Calculated properties

compound	system	functional	remark	result
thermal ALD of NiSi on Ni/Si-terminated NiSi(010) (axes b < a < c) from Ni(dmap)2, then SiHCl3, then H2	doses: 10 Pa for 2 s then 100 Pa for 10 s then 100 Pa for 10 s, with 5 s purges, dmap: 1-dimethylamino-2-propoxide	a mean-field microkinetic model on r²SCAN+rVV10//rev-vdW-DF2 (worse than guessing on published processes)	this model missed its lab check; growth from the precursor alone may be false; the precursor already loosens a ligand as it lands; the model has no sink for the precursor's carbon, so any that stays limits growth; saturation is unsure, as dense layers rebuild the surface; unlimited, CVD-like growth from an endless supply of gas, off the film's composition, with solid C favoured; not yet steady	net Ni growth per cycle (300 °C) 2.9 atoms/nm²; net Si growth per cycle (300 °C) 0.57 atoms/nm²
thermal ALD of Ni on Ni(111) from Ni(tmeda)Cl2, then SiH4	doses: 10 Pa for 2 s then 100 Pa for 10 s, with 5 s purges, tmeda: tetramethylethylenediamine	a mean-field microkinetic model on RPBE//rev-vdW-DF2 (worse than guessing on published processes)	this model missed its lab check; the model has no sink for the precursor's carbon, so any that stays limits growth; some by-products' volatility is assumed; the precursor may be bound too weakly, as this method favours another spin; no growth of Ni, with solid Si favoured; that may be false, as this functional puts deposition too far uphill	net Ni growth per cycle (100 °C) 0.00 atoms/nm²; net Ni growth per cycle (200 °C) 0.00 atoms/nm²